Calculated properties

According to DFT (PBEsol), Ti2La3N6 (101) in I4/mmm (film thickness 11.6 Å) has an E_surf of 1.26 J/m².
According to optPBE-vdW, HfScP2 (11-20) in R-3m (film thickness 12.9 Å) (remark: doubtful: it includes the strain energy of another functional's geometry) has an E_surf of 1.72 J/m².
According to DFT (PBEsol), RuWTa4 (110) in P4/mmm (film thickness 4.5 Å) has an E_surf of 2.97 J/m².
According to DFT (r2SCAN), the (001) surface of NiCu in C2/m (15.4 Å film) (remark: doubtful: it includes the strain energy of another functional's geometry) has an E_surf of 2.26 J/m².
At the DFT (PBEsol) level, ordered GaP0.6Sb0.4 (100) in Imm2 (film thickness 8.1 Å) shows an E_surf of 0.65 J/m².
According to hybrid DFT (HSE06), La6GeTe3S2 (010) in C2/m (film thickness 6.4 Å) (remark: doubtful: it includes the strain energy of another functional's geometry) has an E_surf of 0.77 J/m².
At the SevenNet-l3i5 (machine-learned potential) level, Al2NdGe2 (11-20) in P-3m1 (film thickness 4.2 Å) shows an E_surf of 0.75 J/m².
According to hybrid DFT (HSE06), MoCs2OBr5 (100) in I4mm (film thickness 7.5 Å) has an E_surf of 0.07 J/m².
According to EAM (force field), W6Ta (001) in I4/mmm (film thickness 11.1 Å) has an E_surf of 3.01 J/m².
According to vdW-DF-cx, ZnVSrF6 (11-20) in P312 (film thickness 5.4 Å) (remark: doubtful: it includes the strain energy of another functional's geometry) has an E_surf of 0.76 J/m².
According to DFT (r2SCAN), Cu2LiKBr4 (001) in I222 (film thickness 8.3 Å) has an E_surf of 0.11 J/m².
At the r2SCAN+SOC level, the (11-20) surface of ThSi2 (thorium disilicide) in P6/mmm (film thickness 12.3 Å) shows an E_surf of 0.97 J/m².
According to DFT (r2SCAN), the (10-11) surface of hcp Ag in P63/mmc (4.4 Å film) has an E_surf of 0.97 J/m². In experiments on Ag (Fm-3m), the mean surface energy is 1.14 J/m² (crystal-vapor).
At the N12-SX level, GaHgSbTe (11-20) in R3m (film thickness 4.4 Å) (remark: doubtful: it includes the strain energy of another functional's geometry) shows an E_surf of 0.20 J/m².
At the PET-OMAD-S+D3(BJ) (machine-learned potential) level, CdMgSSe (010) in Pmc2_1 (film thickness 14.4 Å) shows an E_surf of 0.57 J/m².
At the DFT (r2SCAN) level, CsCl2 (100) in I4/mmm (film thickness 9.4 Å) shows an E_surf of 0.24 J/m².
At the HISS level, Co2LuGe2 (100) in I4/mmm (film thickness 5.8 Å) (remark: doubtful: it includes the strain energy of another functional's geometry) shows an E_surf of 2.31 J/m².
At the HSE03 level, IrBa2O3 (010) in Immm (film thickness 8.0 Å) (remark: doubtful: it includes the strain energy of another functional's geometry) shows an E_surf of 0.93 J/m².
According to BLYP, AlGa8Pd6 (10-11) in R-3 (film thickness 11.7 Å) (remark: doubtful: it includes the strain energy of another functional's geometry) has an E_surf of 0.67 J/m².
At the DFT (PBEsol) level, Al2Zn2Ca (100) in I4/mmm (film thickness 8.2 Å) shows an E_surf of 1.18 J/m².
At the hybrid DFT (HSE06) level, Zr4N5 (001) in C2/m (film thickness 6.8 Å) (remark: doubtful: it includes the strain energy of another functional's geometry) shows an E_surf of 1.35 J/m².
At the DFT (r2SCAN) level, Al3CuIr2Hf3 (10-10) in P-62m (film thickness 6.2 Å) shows an E_surf of 2.34 J/m².
According to DFT (PBEsol), AlCu7 (11-20) in R-3m (film thickness 6.4 Å) has an E_surf of 1.67 J/m².
According to r2SCAN+D3(BJ)-ATM, Au2CsF7 (001) in C2/c (film thickness 9.4 Å) has an E_surf of 0.17 J/m².